H_i-C_O in o-hafnium dioxide (space group #29) (charge 0, spin 1/2, on the O site with 3 Hf at a mean 2.10 Å, about C1 symmetry, nucleus: O with 3 Hf at 2.03 to 2.18 Å, 2.78 Å from the atom with the most spin) was studied in hybrid DFT (HSE06) (remark: this charge is never the stable one; the electron may be partly the host's own), where its ¹⁷O A_iso equals -11.3 MHz, its ¹⁷O anisotropic hfi parameter (A∥ − a)/2 equals -6.10 MHz, its quadrupolar coupling constant χ of oxygen-17 equals 1.57 MHz, its electric field gradient asymmetry parameter equals 0.78, its Voronoi spin population of the atom equals 0.039 electrons and its site-projected net spin of s character (PAW sphere) equals 0.002 electrons.